Task: estimate the PBEsol result for the band of the antisymmetric C-H stretch of CH3 bonded to N (the higher in wavenumber of 2 such; one mode per cell) at the reacting site after the step O-HfCl3* + MeNH2 → O-HfCl2(NHMe)* + HCl (earlier: HfCl4 binds at O-H and loses Cl as HCl) on alpha-cristobalite SiO$_2$ (101) surface carrying 4.9 × 10¹⁴ single silanols/cm² (slab model with a cell area of 1.6 nm²) (remark: such values missed their lab check in r2SCAN+rVV10; another conformer than in r2SCAN+rVV10; the product may have lower forms).
Answer: harmonic vibrational wavenumber ν̃ 3043 cm⁻¹